Simulation summary

Compound & Space group & Case & Method & Adsorption energy of intact H$_{2}$ (r²SCAN) [eV] \\
\hline
Mg3HfTa6O20 & Cmm2 & (100) surface & DFT (r2SCAN) & -0.24 \\
LiPd$_{2}$ScTe$_{2}$(1 1 0) surface & P$\bar{4}$m2 & - & DFT (r2SCAN) & -0.25 \\
BiIrSe & Pbca & (001) surface & DFT (r2SCAN) & -0.53 \\
La$_{6}$SnTe$_{7}$(1 0 2) surface & P2$_{1}$ & - & DFT (r2SCAN) & -0.20 \\
RhNbO$_{4}$(1 1 1) surface & Pbcn & - & DFT (r2SCAN) & -0.90 \\
CsV$_{4}$O$_{8}$(0 1 0) surface & Cm & - & DFT (r2SCAN) & -0.16 \\
Rh$_{5}$CuIn$_{6}$(0 0 1) surface & Pmmn & - & DFT (r2SCAN) & -0.29 \\
Zr$_{6}$SiBr$_{12}$(10$\bar{1}$1) surface & R$\bar{3}$ & - & DFT (r2SCAN) & -0.20 \\
Hf$_{6}$TiN$_{8}$(10$\bar{1}$1) surface & P6$_{3}$mc & - & DFT (r2SCAN) & -0.25 \\
RuAsP(1 0 2) surface & P2$_{1}$2$_{1}$2$_{1}$ & - & DFT (r2SCAN) & -0.57 \\
Ni$_{2}$Cu$_{2}$Zn$_{3}$Ge(1 1 0) surface & Pn$\bar{3}$m & - & DFT (r2SCAN) & -0.20 \\
LiNiSn(10$\bar{1}$2) surface & P6$_{3}$/mmc & - & DFT (r2SCAN) & -0.33 \\
RuNbO$_{4}$(1 1 $\bar{1}$) surface & P2$_{1}$/c & - & DFT (r2SCAN) & -0.98 \\
PbYO(1 0 2) surface & P4/nmm & - & DFT (r2SCAN) & -0.12 \\
Ca$_{5}$Tc$_{6}$O$_{24}$(0 1 0) surface & C2 & - & DFT (r2SCAN) & -0.09 \\
CaCo$_{3}$O$_{6}$(0 0 1) surface & Cmcm & - & DFT (r2SCAN) & -0.23 \\
RbCr3O5 & P21/m & (001) surface & DFT (r2SCAN) & -0.10 \\
InGa7O12 & P-1 & (110) surface & DFT (r2SCAN) & -0.08 \\
LiNi$_{4}$CoO$_{6}$(1 3 1) surface & C2/m & - & DFT (r2SCAN) & -0.14 \\
Ni$_{2}$Al$_{2}$Si(01$\bar{1}$1) surface & P$\bar{3}$m1 & - & DFT (r2SCAN) & -0.15 \\
Ag$_{2}$CrS$_{2}$F(10$\bar{1}$2) surface & P$\bar{3}$m1 & - & DFT (r2SCAN) & -0.09 \\
HoS(1 0 0) surface & Fm$\bar{3}$m & - & DFT (r2SCAN) & -0.14 \\
ZnTaNbO$_{6}$(0 1 0) surface & C2/m & - & DFT (r2SCAN) & -0.19 \\
YbPtInGa & Cmc21 & (010) surface & DFT (r2SCAN) & -0.13 \\
Ni$_{6}$GeSe$_{2}$(10$\bar{1}$0) surface & P$\bar{6}$2m & - & DFT (r2SCAN) & -0.23 \\
Sc5Ge2S3 & I4/mmm & (110) surface & DFT (r2SCAN) & -0.23 \\
LiRhZnGe(1 1 0) surface & F$\bar{4}$3m & - & DFT (r2SCAN) & -0.06 \\
Rb$_{4}$W$_{4}$O$_{13}$(0 1 0) surface & Cmcm & - & DFT (r2SCAN) & -0.06 \\
Y$_{5}$Si$_{3}$(0001) surface & P6$_{3}$/mcm & - & DFT (r2SCAN) & -0.15 \\
Ru$_{3}$OsP$_{4}$(0 1 1) surface & Pm & - & DFT (r2SCAN) & -0.39 \\
TlCu$_{6}$Pd$_{25}$S$_{14}$(1 0 $\bar{1}$) surface & Pm & - & DFT (r2SCAN) & -0.72 \\
RhPdCu$_{3}$Be$_{5}$(11$\bar{2}$0) surface & R3m & - & DFT (r2SCAN) & -0.52 \\